According to LAK on r²SCAN geometries, an O atom (bonded to 1 Ga and 2 Zn; 3.05 Å from the defect) at interstitial H (charge -1; as a hydroxyl; nearest metals Zn at 2.5 Å, Ga at 2.7 Å, In at 2.9 Å, Ga at 3.3 Å and Ga at 3.6 Å) in InGaZnO4 (amorphous, low density, 5.24 g/cm³) (remark: such values missed their lab check; a learned potential made the glass; metals trap two of the electrons, and in HSE06 such forms are almost never as stable as charge +1; includes a lasting rearrangement of the glass; the sign means little, as η is near 1) has a C_Q (e²qQ/h) of ¹⁷O of 3.74 MHz.